Calculated properties

According to PBE0-D3(BJ), gaseous [Zn(NH2)2]2 has a closest Zn-N separation between the central atom and its ligands of 1.825 angstrom, a longest center-to-ligand Zn-N distance of 2.008 angstrom, an IAO atomic charge at the Zn centre of 1.39 e, a Bader charge of the central Zn atom of 1.12 e and an interatomic distance between the two central atoms of 2.865 angstrom. According to PBE0-D3(BJ), gaseous Zn(iPr-amd)2 (iPr-amd: N,N'-diisopropylacetamidinato) has a closest Zn-N separation between the central atom and its ligands of 2.020 angstrom, a longest center-to-ligand Zn-N distance of 2.026 angstrom, an IAO atomic charge at the Zn centre of 1.40 e and a Bader charge of the central Zn atom of 1.20 e.